Calculated properties

r2SCAN meta-GGA run on YPS (space group P4/nmm) finished: mean atomic volume = 19.4 Å3/atom
HSE06 hybrid DFT run on 1T-VCl₂ finished: net magnetization = 0.00 μB per atom
r2SCAN meta-GGA run on Mg₂Cd₃Pb₄ (space group I4/mmm) finished: density ρ = 8.69 g/cc, energy relative to competing phases = 42 meV/atom, crystal binding energy relative to isolated atoms = 2.01 eV per atom, density of states at the Fermi level = 0.44 per eV per atom
HSEsol run on Rb₃LaI₂Br₄ (space group R-3m) finished: net magnetization = 0.00 μB per atom
r2SCAN+rVV10 run on FeBr3 (space group P63/mcm) finished: formation energy from the elements = -0.64 eV per atom; vs observed: FeBr3 (R-3): formation enthalpy -265.9 kJ/mol (298 K)
r2SCAN meta-GGA run on CaAu₂O₄ (space group I4₁/a) finished: density ρ = 9.09 g/cc, energy relative to competing phases = -215 meV/atom, crystal binding energy relative to isolated atoms = 4.14 eV per atom
r2SCAN meta-GGA run on B2 ZrCu finished: K_0 = 126 GPa; vs observed: ZrCu (amorphous): bulk modulus 101.2 GPa
r2SCAN meta-GGA run on U₃P₃S (space group R3c) finished: density ρ = 9.57 g/cc, energy relative to competing phases = 13 meV/atom, crystal binding energy relative to isolated atoms = 5.60 eV per atom, density of states at the Fermi level = 0.63 per eV per atom
DFT (PBEsol) run on LiHgBO3 (space group P-1) finished: mean atomic volume = 12.3 Å3/atom
r2SCAN meta-GGA run on MoCoNi₃B₅ (space group Amm2), spin-unpolarized finished: shear modulus of elasticity = 131 GPa, tensile modulus = 340 GPa
DFT (PBE) run on Cs₂KRhBr₆ (space group P2₁/c) finished: density ρ = 3.99 g/cc, energy relative to competing phases = 9 meV/atom, crystal binding energy relative to isolated atoms = 2.88 eV per atom
r2SCAN meta-GGA run on Cs₂MgHgF₆ (space group Fm-3m) finished: net magnetization = 0.00 μB per atom